formula, symmetry, case, experiment, theory, remark, result
orthorhombic zinc titanium oxide Zn2TiO4, #74, "neutral Zn vacancy (VZn) (4-fold site), 28-site supercell", "undoped Zn2TiO4 (cubic inverse spinel, Fd-3m): optical gap 3.56 eV (direct Tauc plot, phase assigned within multiphase powder, diffuse reflectance Tauc plot)", hybrid DFT (HSE06), "doubtful: the moment doesn't fit the electron count, so bands are partly filled on this k-mesh", theoretical largest gap near EF 2.666 eV; theoretical ε(lowest unoccupied) − ε(highest occupied) 0.000 eV; total spin magnetic moment of the cell 1 Bohr magnetons; maximum local spin moment 0.331 Bohr magnetons
CaIrSn3, I4mm, "(100) surface, 9.5 Å film", -, r2SCAN+SOC, -, E_surf 0.65 J/m^2
orthorhombic Zr-In compound Zr5In3(110) surface, #69, 7.6 Å thin film, -, HSE12, doubtful: it includes the strain energy of another functional's geometry, E_surf 1.51 J/m^2
MoCo5, P-62m, -, -, MACE-MPA-0 (machine-learned potential), -, V/N 11.4 Å3/atom
CuF3, C2/m, "sheet, 2 layers", -, r2SCAN+D4, -, IP 10.16 eV
tetragonal Mg3BN3, #123, "Sn-for-B substitution (SnB), 1 in every 4 substituted", -, optB86b-vdW+U, doubtful, total spin magnetic moment of the cell 0.161 Bohr magnetons; maximum local spin moment 0.049 Bohr magnetons
monoclinic thallium selenide Tl2Se5(010) surface, #12, 12.3 Å thin film, -, DFT (r2SCAN), -, IP 4.74 eV
monoclinic Ti-Rh-Pt compound Ti3Rh2Pt2, #12, -, -, DFT-PBEsol, -, θD from the mean sound velocity 338.7 K